| crystal | symmetry | functional | result |
|---|---|---|---|
| Sc3IrIn2Al3 | P-62m | r²SCAN | states at Fermi level with spin-orbit coupling 0.30 per eV per atom |
| Hf$_2$ZrRu | #123 | r²SCAN | states at Fermi level with spin-orbit coupling 0.84 per eV per atom; cohesive energy with spin-orbit coupling 6.32 eV/atom |
| VAuGa | #11 | r²SCAN | states at Fermi level with spin-orbit coupling 0.29 per eV per atom |
| V$_4$ZnC$_2$Sb | #187 | r²SCAN | states at Fermi level with spin-orbit coupling 0.47 per eV per atom |
| CoSn$_2$ | #12 | r²SCAN | states at Fermi level with spin-orbit coupling 0.60 per eV per atom |
| CrPd$_3$Pt$_{12}$ | #123 | r²SCAN | states at Fermi level with spin-orbit coupling 1.55 per eV per atom |
| Nb$_6$RhPt$_5$ | #71 | r²SCAN | states at Fermi level with spin-orbit coupling 0.54 per eV per atom; cohesive energy with spin-orbit coupling 6.44 eV/atom |
| MgHfAgAu | #216 | r²SCAN | states at Fermi level with spin-orbit coupling 0.44 per eV per atom |
| LaScPt$_2$Sn$_2$ | #164 | r²SCAN | states at Fermi level with spin-orbit coupling 0.32 per eV per atom |
| BiSnIrO$_6$ | #163 | r²SCAN | states at Fermi level with spin-orbit coupling 0.30 per eV per atom |
| Ni$_2$CuAu | #119 | r²SCAN | states at Fermi level with spin-orbit coupling 1.07 per eV per atom |
| CoPdSb | #129 | r²SCAN | states at Fermi level with spin-orbit coupling 0.23 per eV per atom |
| ordered Hf$_{0.5}$Zr$_{0.5}$AuGe$_2$ | #99 | r²SCAN | states at Fermi level with spin-orbit coupling 0.39 per eV per atom |
| TlFeOsO6 | P312 | r2SCAN+U | states at Fermi level with spin-orbit coupling 0.33 per eV per atom |
| Ti2FeNiPt2Al2 | P-4m2 | r²SCAN | states at Fermi level with spin-orbit coupling 0.50 per eV per atom; cohesive energy with spin-orbit coupling 5.30 eV/atom |
| TaFePt2 | P4/mmm | r²SCAN | states at Fermi level with spin-orbit coupling 0.61 per eV per atom; cohesive energy with spin-orbit coupling 6.12 eV/atom |